Within r2SCAN meta-GGA, interstitially incorporated Zn in amorphous Ti₄₇N₃₃O₂₀ (relaxed from the largest voids, mean over sites) (remark: this method missed its lab check; a learned potential made the glass; the glass settled further at some sites; single hops understate the barrier to diffusion) is found to have a minimum single-hop barrier of 1.15 eV and a solution energy at the easiest hop's saddle against bulk Zn of 2.51 eV.

the aqueous cleavage of the Ti-O bond of TiF3-OTi(OH)3 (a cluster model of TiO2) by OH⁻ (3 further explicit waters, etchant at 1 mol/L, hydrolysis) was studied in ωB97M-V/C-PCM//B3LYP-D4 (remark: this method missed its lab check; includes the metal's uptake of water; the metal may hold too few waters; forms with a further bridge, which can be much lower, were left out), where its Gibbs free energy of association of the separated reactants into the reactant complex at 25 °C equals -113.9 kJ mol⁻¹ and its ΔG(separated reactants → product complex) at 25 °C equals -91.8 kJ mol⁻¹.